First-principles data

Compound	Symmetry	System	Functional	Remark	Result
the gas-phase reaction AlH2(EtCp) → AlH + EtCpH	-	EtCpH: 1-ethylcyclopentadiene	CCSD(T)//PBE0-D3(BJ)	not checked against measurements	molar enthalpy of reaction at 298 K 192.5 kJ/mol
In-Ga-O in the amorphous phase (In:Ga at. ratio 3:1)	-	In atom (bonded to 6 O; 3.93 Å from the defect) at interstitial H (charge +1; as a hydroxyl; nearest metals In at 2.6 Å, In at 2.7 Å, In at 2.8 Å, Ga at 2.9 Å and In at 3.5 Å)	HSE06 on r²SCAN geometries	such values missed their lab check, which had only other elements; a learned potential made the glass	¹¹⁵In nuclear quadrupole coupling constant (C_Q) -246 MHz
a free-standing (100) film of 8 cation layers cut from tetragonal (P42/nmc) Hf0.5Zr0.5O2	-	indexed on a 3.6 × 3.6 × 5.2 Å cell, Hf and Zr in alternate planes, in-plane lattice relaxed, with areas as cut, bare	r²SCAN+rVV10	this method missed its lab check; the film left that phase as it relaxed, and what it became depends on the search	deviation of the cation interplanar spacing d_1,2 from its bulk value (planes indexed from the surface, averaged over the two film surfaces) -38.8 %; deviation of the cation interplanar spacing d_2,3 from its bulk value (planes indexed from the surface, averaged over the two film surfaces) 45.4 %; deviation of the cation interplanar spacing d_3,4 from its bulk value (planes indexed from the surface, averaged over the two film surfaces) -31.8 %; deviation of the cation interplanar spacing d_4,5 from its bulk value (planes indexed from the surface, averaged over the two film surfaces) 41.6 %
regular Si-Si bond with added 2 H near the interface of SiO2 on Si(001)	-	0.2 Å into the amorphous SiO2 from interface 2	HSE06	one site in one model; a metastable level; the passivant doesn't stay bonded at the defect; the defect moves or rebonds away from this site; this method missed its lab check	Fermi energy relative to the Si VBM at which charge states +2 and +1 are equally stable 0.02 eV
cleavage of one H atom from adsorbed Ti(NH) to form TiN* and H* on the N/Ti termination of TiN(100)	-	-	harmonic transition-state theory on RPBE//rev-vdW-DF2	the barrier may be too low, as DFT didn't follow the whole path	log10 of the rate constant of the forward reaction in s⁻¹ at 200 °C 4.8; log10 of the rate constant of the forward reaction in s⁻¹ at 300 °C 6.0; log10 of the rate constant of the forward reaction in s⁻¹ at 400 °C 6.9; log10 of the reverse rate constant in s⁻¹ at 300 °C, per site at unit coverages 10.7
InGaZnO$_{4}$ in a low-density amorphous state at 4.75 g/cm³	-	Zn atom (bonded to 4 O at 1.95 to 2.01 Å), defect-free, quenched sample 6	r²SCAN with semicore states	such values missed their lab check; a learned potential made the glass	⁶⁷Zn quadrupole coupling C_Q (eQV_zz/h) 32.9 MHz
a-Si$_{3}$N$_{4}$ slab terminated by NH$_{2}$ (4.3 nm⁻²) and NH (4.3 nm⁻²)	-	ethanethiol adsorbed, 1.16 nm² cell, gas at 10 Pa	transition-state theory on ωB97M-V//r²SCAN+rVV10	not checked against measurements; one patch of a glass that a learned potential made; the slab has a lower form	log10 of the equilibrium fractional coverage by the intact molecule at 250 °C, ignoring reactions -6.8
Si(100)-(2×1), with one H on each dimer atom	-	etch step (*Si)SiF3 + F(g) → *Si• + SiF4(g) (F• breaking the last Si-Si back bond; once the site has reacted with 2 HF), 1.18 nm² cell	HSE06-D3(BJ)//r²SCAN+rVV10	this method missed its lab check on barriers; its electronic state is in doubt; no saddle was found; semilocal DFT tends to lower or remove radicals' barriers	effective barrier including desorption, defined as the largest rise from any state to a later state 0.32 eV
bare (0001) face of cobalt	-	inhibitor layer of butanal (bound by butanal → C4H7O* + ½ H2), 1.47 nm² cell	rev-vdW-DF2//r²SCAN+rVV10	r2SCAN+rVV10 missed its lab check on layers' densities and losses	saturation coverage θ$_{sat}$ (filled until no sites remain or further molecules gain over 0.6 eV less than the first) 5.4 molecules per nm²
W(110)/a-Al$_{2}$O$_{3}$/W(110) stack with 6.2 extra O atoms per nm²	-	Al atom (bonded to 3 O at 1.79 to 1.93 Å and 2 W at 2.62 to 2.73 Å; 2.1 Å into the amorphous Al2O3 from the electrode's outer plane) in a stack	LAK ΔSCF on r²SCAN geometries	atoms' shifts narrowly missed their lab check; one small model of the interface; the stack has a lower, rebuilt form; the shift's zero is unsure by a few tenths of an eV; the frozen core made Al's shifts 12% off in test molecules	ΔBE(Al 2p) vs. the mean in amorphous Al$_{2}$O$_{3}$ at 3–5.5 Å from the metal -1.69 eV
an isolated pair of neutral Ca and Zn atoms	-	lowest electronic state found, relative to the separate atoms	scalar-relativistic LDA	not checked against measurements	interaction energy at a separation of 0.2 Å 11086.9 eV; interaction energy at a separation of 0.25 Å 6765.4 eV; interaction energy at a separation of 0.3 Å 4351.2 eV; interaction energy at a separation of 0.35 Å 2949.3 eV; interaction energy at a separation of 0.4 Å 2095.2 eV; interaction energy at a separation of 0.45 Å 1535.0 eV
fluorinated monoclinic HfO$_{2}$($\bar{1}$11) with 18.3 × 10¹⁴ F atoms/cm²	-	one impact of a neutral 35 eV Ar atom, incident along the normal, aimed at a point 0.1 Å from the middle of the widest gap between the top atoms, on a line that passes 1.73 Å from F 1.0 Å above the top and 1.85 Å from F 0.3 Å above the top, slab at 0 K, depths below the host's highest atom, negative above it	r²SCAN molecular dynamics	one trajectory, not a mean	ΔE$_{pot}$ at 32.2 fs 10.92 eV; ΔE$_{pot}$ at 40.4 fs 9.70 eV; ΔE$_{pot}$ at 49.1 fs 9.11 eV; ΔE$_{pot}$ at 58 fs 12.42 eV; ΔE$_{pot}$ at 67 fs 14.11 eV; ΔE$_{pot}$ at 75.9 fs 13.76 eV
Ga$_{2}$O$_{3}$ with an amorphous structure	-	Ga atom (bonded to 5 O at 1.86 to 2.24 Å), defect-free, quenched sample 4	LAK on r²SCAN geometries	such values missed their lab check; a learned potential made the glass	⁷¹Ga quadrupole coupling constant (C_Q) -17.6 MHz
surface reaction CH$_{3}$OH_ads → CH$_{3}$O_ads + H_ads on single-crystal Ir(111)	-	-	harmonic transition-state theory on rev-vdW-DF2	this method missed its lab check on barriers	log10 of the rate constant of the forward reaction in s⁻¹ at 200 °C 6.9; log10 of the rate constant of the forward reaction in s⁻¹ at 300 °C 7.8; log10 of the rate constant of the forward reaction in s⁻¹ at 400 °C 8.5; log10 of the reverse rate constant in s⁻¹ at 300 °C, per site at unit coverages 8.5; log10 of the reactive uptake coefficient per gas-surface collision at T = 300 °C -2.9
oxygen interstitial in an asymmetric Σ27 CSL boundary of fcc rhodium, misorientation angle 35.4°, boundary planes (1 $\bar{4}$ 1)/($\bar{1}$1 $\bar{4}$ 5)	-	site ranked 18 of 146 from the most stable by a learned potential, 1.09 solute atoms per nm²	PBEsol + Landauer transport	the same calculation in r2SCAN missed its lab check on pure metals' clean boundaries	increase in resistance-area product over the clean boundary 0.012 fΩ m²; area-specific resistance 0.467 fΩ m²; electron reflection coefficient R (mean), (1 $\bar{4}$ 1) side incidence 52.4 %; electron reflection coefficient R (mean), ($\bar{1}$1 $\bar{4}$ 5) side incidence 52.0 %; Landauer conductance per unit area 1.117 ×10¹⁵ S/m²
zincblende GaN with 4.17% of the cations replaced by Be and 4.17% of the anions by O	-	stress-free, one quasi-random Ga46Be2N46O2 cell	r²SCAN+rVV10	not checked against measurements	ΔE relative to wurtzite 14.0 meV per formula unit
Cl substituting for Al at the metastable form of the coincidence interface of RuAl(110) with O-terminated α-quartz SiO2(0001)	-	one solute atom per 1.26 nm², matched at 10:6 surface cells, rotated by 0°, SiO2 strained by 1.1% and -1%	PBEsol	the same calculation in r2SCAN missed its lab check; an idealized interface, with no sites tried inside the SiO2; the partner has distorted; the clean interface may be only metastable; the interface was relaxed in a higher electronic state; the conductor would break within itself first; the fracture surfaces are metastable; the bare oxygen-rich face may have a lower form	Rice-Wang embrittlement energy per solute atom, signed negative for embrittlers and positive for cohesion enhancers, solute ending up on the RuAl fracture surface -1.53 eV
2H-WS$_{2}$	P6$_{3}$/mmc	iron substituting for tungsten	r²SCAN+rVV10	-	N$_{unpaired}$ (q = +1) 1; N$_{unpaired}$ (q = 0) 2; N$_{unpaired}$ (q = -1) 3; N$_{unpaired}$ (q = -2) 4; N$_{unpaired}$ (q = -3) 5; on-site magnetic moment of Fe in the +1 charge state, integrated over the PAW sphere 0.82 μ_B
amorphous In-Ga-Zn-O (In:Ga:Zn = 10:1:1)	-	O atom (bonded to 3 In and 1 Zn; 3.56 Å from the defect) at an O vacancy (charge 0; the missing O was bonded to 3 In; nearest metals In at 2.0 Å, In at 2.1 Å, In at 2.3 Å, In at 2.9 Å and Zn at 3.2 Å)	HSE06 on r²SCAN geometries	such values missed their lab check; a learned potential made the glass; it may ionize in a larger cell	C_Q(¹⁷O) -2.81 MHz
perovskite BaTiO3 with 1 Al for Ti and 1 F for O in 8 formula units	-	lowest arrangement found, stress-free, space group Cm, pseudocubic axes a ≤ b ≤ c	PBEsol	the same calculation in PBEsol on the r2SCAN+rVV10 structure missed its lab check	clamped-ion permittivity ε$_{∞}$,a 5.92; ion-clamped dielectric constant along b 5.92; high-frequency relative permittivity parallel to the c axis 5.43
Ge (Fd-3m) with Ga on 3.12% of the Ge sites (1.4×10²¹ cm⁻³)	-	periodic array of neutral dopants, at the undoped r2SCAN lattice, no spin-orbit coupling, conduction band edge taken at L	LAK on r²SCAN geometries	the same calculation in HSE06 missed its lab check	shift of the absorption edge to higher energy 0.820 eV; hole conductivity effective mass 0.325 m_e; ħω_p 2.41 eV
Ta$_{2}$N	P$\bar{3}$1m	Cl$_{i}$ diffusion, at rest Cl takes a site of N and pushes that atom out, in the fastest direction, within the (001) plane	r²SCAN+rVV10 + harmonic transition-state theory on rescaled r²SCAN geometries and vibrations	not checked against measurements; the lowest interstitial has a host atom off its site, which may take a high barrier to reach; the small cell strains the saddle, raising its energy; most of the impurity would be trapped at vacancies, so a measured diffusivity would be lower; reaching this path from the most stable site may cost more	log10 of the diffusion coefficient in m²/s at 100 °C -14.5; log10 of the diffusion coefficient in m²/s at 400 °C -11.1; log10 of the diffusion coefficient in m²/s at 800 °C -9.6; Arrhenius activation energy E$_{a}$ of diffusion at 400 °C 0.56 eV; log₁₀[D₀/(m² s⁻¹)] at 400 °C -7.0
bare Mo(110)	-	reaction [C4H7O]* + Ru(tmm)(CO)3 → [C4H7O]Ru(tmm)(CO)2* + CO (Ru(tmm)(CO)3 = tricarbonyl(trimethylenemethane)ruthenium) at a full inhibitor layer of butanal (bound by butanal → C4H7O* + ½ H2; 5.9 per nm²), less one molecule per cell,, 1.54 nm² cell, gas at 10 Pa	transition-state theory on rev-vdW-DF2//r²SCAN+rVV10	not checked against measurements; from a constrained structure, not a true saddle; the final products' energy is unknown; with estimated vibrations	log10 of the net rate per site in s⁻¹ at 150 °C, ignoring competing reactions -33.2; log10 of the net rate per site in s⁻¹ at 250 °C, ignoring competing reactions -27.5; log10 of the net rate per site in s⁻¹ at 350 °C, ignoring competing reactions -23.5
B at the coincidence interface of Mo(110) with β-Si3N4(0001)	-	most stable site, one solute atom per 1.05 nm², matched at 15:2 surface cells, rotated by 19.5°, Si3N4 strained by 3.6% and 1.5%	r2SCAN	an idealized interface, with no sites tried inside the Si3N4	nearest N neighbour distance from the B solute 1.42 Å; Bader partial charge of the B impurity atom 0.29 e; Voronoi volume of the B solute 10.4 Å^3
[Fe(H$_{2}$O)$_{6}$]²⁺ + C$_{6}$H$_{5}$N$_{3}$ ⇌ [Fe(C$_{6}$H$_{5}$N$_{3}$)(H$_{2}$O)$_{5}$]²⁺ + H$_{2}$O in water	-	ligand, in any protonation state: benzotriazole	ωB97M-V/SMD//B3LYP-D4 with no outer waters	this method missed its lab check; the method's mean absolute error on like measurements is 8.1 log units	base-10 logarithm of the binding constant K at 25 °C -0.1; standard reaction free energy ΔG° at 25 °C 0.6 kJ/mol
acetone adsorbed on diamond(100)-(2×1), with one H on each dimer atom	-	coverage 0.99 per nm², intact	rev-vdW-DF2//r²SCAN+rVV10	not checked against measurements	adsorbate binding energy E$_{b}$ (more negative = stronger binding) -0.29 eV
Sn in place of one Si atom 1.4 Å below the Si-terminated MnP-type RhSi(011) surface	-	axes b < a < c, Sn relaxes off the site	RPBE on rescaled rev-vdW-DF2 geometries	the same calculation in rev-vdW-DF2 missed its lab check on pure metals	impurity formation energy E$_{form}$ for Sn in place of Si, relative to the elemental solids α-Sn and Si 1.33 eV; E$_{seg}$ (vs. equivalent site 4.2 Å deep, negative when this site is preferred) -0.31 eV
gas-phase formation of CH$_{3}$N(CH$_{3}$)SiH$_{2}$SiH$_{3}$ and SiH$_{4}$ from SiH$_{3}$N(CH$_{3}$)$_{2}$ and Si$_{2}$H$_{6}$ by silylation	-	-	ωB97X-D3(BJ)	-	Si-Si distance (new bond in the first product) 2.33 Å; Si-Si Mayer bond order (new bond in the first product) 0.94; Hirshfeld charge of the reaction-site Si atom in the first product 0.26 e; Si-H bond length in the second product (bond formed by the reaction) 1.48 Å; Mayer bond order of the new Si-H bond in the second product 0.96; Si Hirshfeld charge (product 2) 0.29 e
bare (110) face of tungsten	-	reaction Hf(MeCp)2Me(OMe) → C14H19HfO* + H* (by C-H scission; Hf(MeCp)2Me(OMe) = methoxo(methyl)bis(methylcyclopentadienyl)hafnium) at a full inhibitor layer of ethanol (bound by EtOH → C2H5O* + ½ H2; 6.7 per nm²), 1.48 nm² cell	r²SCAN+rVV10	an unconfirmed saddle; its electronic state is in doubt; the inhibitors move aside, over an unknown barrier	d(C–H) of the reacting pair at the TS 1.88 Å; d(H–W) of the reacting pair at the TS 2.12 Å; d(C–W) of the reacting pair at the TS 3.21 Å
breaking of the silicon-silicon bond in SiH(SiH$_{3}$)$_{2}$-SiH$_{3}$ (a molecular model of silicon) by the F⁻ ion in water	-	3 further explicit waters, etchant at 1 mol/L, direct path with no adduct	ωB97M-V/SMD//B3LYP-D4	this method missed its lab check; the change with temperature is unreliable	Gibbs free energy of activation ΔG‡ at 80 °C for the greatest climb from the reactants or any previously reached minimum 124.2 kJ/mol; decadic logarithm of the Eyring–Polanyi rate per bond in s⁻¹ at 80 °C with etchant at 1 mol dm⁻³ -5.5
6R-CaSi$_{2}$	-	(10-10) top surface, current along [-12-10], single crystal with fully diffuse surfaces	r²SCAN + a Boltzmann size-effect model	not checked against measurements; its bulk resistivity comes from a calculation that missed its lab check	295 K resistivity of a square nanowire, 5 nm × 5 nm cross-section 79.0 μΩ-cm; 295 K resistivity of a square nanowire, 10 nm × 10 nm cross-section 55.2 μΩ-cm; 295 K resistivity of a square nanowire, 20 nm × 20 nm cross-section 41.7 μΩ-cm
amorphous In-Ga-Zn-O (In:Ga:Zn = 2:2:1)	-	Zn atom (bonded to 4 O; to 5 O without the defect; 3.77 Å from the defect) at interstitial H (charge -1; as H on metal; nearest metals Ga at 1.6 Å, Ga at 2.4 Å, Zn at 2.5 Å, Zn at 3.0 Å and In at 3.5 Å)	LAK on r²SCAN geometries	such values missed their lab check; a learned potential made the glass; usually not the lowest form at this charge; includes a lasting rearrangement of the glass	⁶⁷Zn quadrupole coupling C_Q (eQV_zz/h) 9.2 MHz